rhombohedral Bi$_2$Te$_3$
functional: vdW-DF-cx
exfoliation energy: 23.9 meV/Å²
depth of a free layer's highest filled level below the vacuum's: 5.465 eV
net moment of a free layer: 0 μB per nm²
calculated excess of a free layer's least direct gap over its band gap: 0.22 eV
calculated excess of a free layer's band gap over the crystal's: 0.79 eV

zinc-blende CdS, Co$_{\mathrm{i}}$ defect
functional: r2SCAN, against HSE06's band edges
defect's deepest level, from the nearer band edge: 0.53 eV

LaTaON2 (space group Fmmm)
functional: r2SCANh
volume: 13.1 Å³/atom

Ga$_5$As$_3$Te$_3$ (space group Pc, No. 7)
functional: r2SCAN+rVV10
net magnetic moment: 0.00 μB/atom

Rb$_2$TeCl$_4$ (space group I4/mmm, No. 139)
functional: r2SCAN+rVV10
density: 3.18 g/cm³
energy above competing phases: 46 meV/atom
cohesive energy: 2.93 eV/atom

HgZn$_7$Sn$_8$As$_{16}$ (space group I$\bar{4}$, No. 82)
functional: HSEsol
density: 5.82 g/cm³
energy above competing phases: 2 meV/atom

La$_3$CuSn$_2$ (space group Pnma, No. 62)
functional: r2SCAN+rVV10
net magnetic moment: 0.32 μB/atom

CeCu4Al8 (space group I4/mmm), face: (0 0 1)
functional: a learned potential, on slabs that it relaxed and DFT didn't
mean surface energy of the equilibrium shape, from slabs that a learned potential relaxed and DFT didn't: 1.37 J/m²
share of the equilibrium shape on its main form of face, from slabs that a learned potential relaxed and DFT didn't: 29 %
flatness of the equilibrium shape, from slabs that a learned potential relaxed and DFT didn't: 1
elongation of the equilibrium shape, from slabs that a learned potential relaxed and DFT didn't: 1.03
sphericity of the equilibrium shape, from slabs that a learned potential relaxed and DFT didn't: 0.96
share of the equilibrium shape on {001}, from slabs that a learned potential relaxed and DFT didn't: 1.4 %

cubic double perovskite Ba$_2$MgWO$_6$
functional: the study of doping limits (r2SCAN, against HSE06's band edges)
n-type doping limit below the conduction-band bottom: -0.10 eV
p-type doping limit above the valence-band top: 0.94 eV

Mg$_{15}$NbSi$_{16}$O$_{48}$ (space group Cm, No. 8)
functional: r2SCAN
remark: the magnetic order is undecided
net magnetic moment: 0.01 μB/atom

Co$_4$Al$_3$Ge (space group R$\bar{3}$m, No. 166)
functional: r2SCAN
largest atomic moment: 0.79 μB
magnetisation: 0.00 T
size of the spin polarisation at Fermi level: 0.00 %
lead of parallel spins over the best other order: -13 meV per magnetic atom

LuMn2Ge2 (space group I4/mmm)
functional: r2SCAN
surface energy of the lowest termination of the easiest face: 1.03 J/m²

Cr$_3$GaC$_2$ (space group P6$_3$/mmc, No. 194)
functional: PBEsol
largest atomic moment: 0.63 μB
magnetisation: 0.29 T
size of the spin polarisation at Fermi level: 7 %
lead of parallel spins over the best other order: 5 meV per magnetic atom

MnGaAl (space group P4/nmm)
functional: r2SCAN
bulk modulus: 108 GPa

Zr4TaGe4 (space group P41), (110) surface
functional: r2SCAN
adsorption energy of H by r2SCAN: -1.41 eV
adsorption energy of OH by r2SCAN: -2.777 eV
adsorption energy of H less that of OH by r2SCAN: 1.37 eV

FeGa$_8$Sn$_7$F$_{40}$ (space group C2, No. 5)
functional: r2SCAN
density: 4.59 g/cm³
energy above competing phases: 15 meV/atom
cohesive energy: 4.20 eV/atom

AgZn$_2$O(BO$_3$) (space group P2$_1$/c, No. 14)
functional: r2SCAN
volume: 13.8 Å³/atom

Sc$_2$IrO$_6$ (space group P4$_2$/mnm, No. 136)
functional: r2SCAN
density: 5.98 g/cm³
energy above competing phases: 46 meV/atom
cohesive energy: 5.98 eV/atom

Be$_2$Sn$_2$As$_3$P (space group C2, No. 5)
functional: r2SCAN
density: 4.91 g/cm³
energy above competing phases: 3 meV/atom
cohesive energy: 3.52 eV/atom

LiCu7Ga8O16 (space group C2/m), (20-1) surface
functional: r2SCAN
surface energy: 0.84 J/m2

BaSr$_4$O$_5$ (space group C2/m, No. 12)
functional: HSE06
calculated least direct gap: 4.45 eV
calculated band gap with spin-orbit coupling: 4.36 eV
density: 5.26 g/cm³
energy above competing phases: 16 meV/atom

La$_3$In$_5$O$_{12}$ (space group Ia$\bar{3}$d, No. 230), no spin
functional: HSE06
calculated least direct gap: 3.71 eV
density: 6.61 g/cm³

ZnAl2Te4 (space group I-4)
functional: r2SCAN+rVV10
energy of the cheapest swap of two unlike atoms: 0.30 eV

Ba15MnO4F24 (space group Cm), (201) surface
functional: r2SCAN
surface energy: 0.37 J/m2